At the r2SCAN meta-GGA level, substitutional Zn on an Hf site near the amorphous HfO2/amorphous InGaZn4O7 interface (interface 1, depth 2.5 Å into a-HfO2, 7 oxygen neighbors) (remark: one site in one model; shallow levels aren't counted) shows a q(E_F = E_VBM), a-InGaZn4O7 of 2 e and an equilibrium defect charge in the n-type limit, E_F = E_C of amorphous InGaZn4O7 of -2 e.